Calculated properties

monoclinic β polymorph of Ga2O3 (C2/m) with Ga-site Ce doping (site fraction 4.17%, dopant density 1.6×10²¹/cm³), r2SCAN cell dimensions of the dopant-free crystal, periodic neutral dopants on 6-coordinate sites with O ligands, local point group m, spin-orbit effects excluded
functional: r2SCAN
remark: not checked against measurements; dopant states pin the Fermi level, so the carrier count is an estimate
magnetic moment per dopant: 0.81 μB
magnetic moment on Ce: 0.74 μB
magnetic moment on Ce's neighbors: -0.04 μB

amorphous Ta2O5 surface bearing 4.7 OH groups per nm², reaction O-[C3H9Si]* + Hf(NMe2)4 → O-Hf(NMe2)3* + [C3H9Si]NMe2 (Hf(NMe2)4 = tetrakis(dimethylamido)hafnium) at a full inhibitor layer of (dimethylamino)trimethylsilane (bound by SiMe3(NMe2) + H* → SiC3H9* + C2H7N; 3.9 per nm²), simulation cell cross-section 1.27 nm²
functional: ωB97M-V//r²SCAN+rVV10
remark: not checked against measurements; from a constrained structure, not a true saddle; one patch of a glass that a learned potential made; the slab has a lower form
transition-state energy (relative to the separated reactants): 2.10 eV
activation barrier (from the adsorbed state): 2.91 eV

H2O adsorbed on Sc/Si-terminated ScSi(010) (axes c < a < b)
functional: detailed balance with unit sticking on RPBE//rev-vdW-DF2
remark: the same calculation in rev-vdW-DF2 missed its lab check on binding energies
log10 of the desorption rate constant in s⁻¹ (200 °C): 10.2
log10 of the desorption rate constant in s⁻¹ (300 °C): 10.9
log10 of the desorption rate constant in s⁻¹ (400 °C): 11.5

gas-phase reaction Sn(OtBu)2 → Sn(OtBu) + OtBu
functional: a collision-limit estimate on CCSD(T)//PBE0-D3(BJ)
remark: not checked against measurements
log10 of an upper bound on the high-pressure rate constant in s⁻¹ (200 °C): -19.3
log10 of an upper bound on the high-pressure rate constant in s⁻¹ (300 °C): -12.4
log10 of an upper bound on the high-pressure rate constant in s⁻¹ (400 °C): -7.6

clean tungsten (110) surface, MoF6 adsorbed on a full inhibitor layer of bis(dimethylamino)dimethylsilane (bound by SiMe2(NMe2)2 → SiC4H12N* + C2H6N*; 1.3 per nm²), 10 Pa gas pressure, 1.48 nm² cell
functional: transition-state theory on rev-vdW-DF2//r²SCAN+rVV10
remark: not checked against measurements; with estimated vibrations
log10 of the equilibrium fractional coverage by the intact molecule, ignoring reactions (400 °C): 0.0

aqueous-phase reaction between HF and GeF3(SiH3) forming GeF4 and SiH4, 1 M undissociated species in pure water, implicit solvent only
functional: DLPNO-CCSD(T)/CBS//B3LYP-D4 plus ωB97M-V/SMD solvation
remark: checked against only a few measurements; the continuum hydrates HF too weakly
Gibbs energy of reaction at 25 °C: 12.6 kJ/mol

amorphous In-Zn-O with In:Zn = 1:5, In atom (bonded to 5 O; 2.91 Å from the defect) at interstitial H (charge +1; as a hydroxyl; nearest metals Zn at 2.3 Å, Zn at 2.4 Å, Zn at 2.4 Å, Zn at 2.5 Å and Zn at 2.9 Å)
functional: r2SCAN
remark: such values missed their lab check, which had only other elements; a learned potential made the glass; includes a lasting rearrangement of the glass; the sign means little, as η is near 1
quadrupole coupling C_Q of ¹¹⁵In: -75 MHz
field-gradient asymmetry η: 0.95

gas-phase abstraction from SiH(CH3)3 by atomic oxygen to form Si(CH3)3 and OH
functional: transition-state theory with Eckart tunneling on PW6B95-D3(BJ)//ωB97X-D3(BJ)
remark: a lower saddle may exist
log10 of the rate constant in cm³ molecule⁻¹ s⁻¹ (100 °C, high-pressure limit): -9.5
log10 of the rate constant in cm³ molecule⁻¹ s⁻¹ (200 °C, high-pressure limit): -9.7
log10 of the rate constant in cm³ molecule⁻¹ s⁻¹ (300 °C, high-pressure limit): -9.9
log10 of the rate constant in cm³ molecule⁻¹ s⁻¹ (400 °C, high-pressure limit): -10.1

gas-phase reaction TiCl2(NH2)2 → TiCl2(NH2) + NH2
functional: a collision-limit estimate on PBE0-D3(BJ)
remark: not checked against measurements
log10 of an upper bound on the high-pressure rate constant in s⁻¹ (200 °C): -17.7
log10 of an upper bound on the high-pressure rate constant in s⁻¹ (300 °C): -11.5
log10 of an upper bound on the high-pressure rate constant in s⁻¹ (400 °C): -7.2

AsGa (F-43m, no. 216), (110) antiphase boundary, hole-doped to 2×10²⁰ free carriers/cm³, after lateral sliding from ideal registry
functional: HSE06 on r²SCAN geometries
remark: not checked against measurements; the cell has little or no gap
fault energy: 473 mJ/m²

In-Ga-Zn oxide (amorphous, 4:2:3 metal atomic ratio), In atom (bonded to 6 O at 2.08 to 2.32 Å), quenched sample no. 2, free of defects
functional: r²SCAN with semicore states
remark: such values missed their lab check, which had only other elements; a learned potential made the glass; the sign means little, as η is near 1
quadrupole coupling C_Q of ¹¹⁵In: -172 MHz

Cu impurity at the (21-31) twin boundary of hcp Ru, 1 solute atom per 0.93 nm²
functional: r2SCAN
remark: not checked against measurements; the host has moments that may be an artifact
free-surface segregation energy from a substitutional site in bulk Ru (negative if bound) (solute at its most stable site on either fracture surface): -1.49 eV